hydroxylated monoclinic HfO2(-111), with 2.3 terminal OH and 2.3 bridging OH per nm², reaction OH* + BuSH → SBu* + H2O (BuSH = butanethiol), 1.31 nm² cell, gas at 10 Pa by transition-state theory on r²SCAN+rVV10 (remark: this method missed its lab check on sticking probabilities; a lower path may exist; with estimated vibrations) -> log10 of the site-normalised net rate (s⁻¹) at 150 °C, parallel reactions not considered 1.7, log10 of the site-normalised net rate (s⁻¹) at 250 °C, parallel reactions not considered 2.1, log10 of the site-normalised net rate (s⁻¹) at 350 °C, parallel reactions not considered 2.1, log10 of the site-normalised net rate (s⁻¹) at 450 °C, parallel reactions not considered 2.1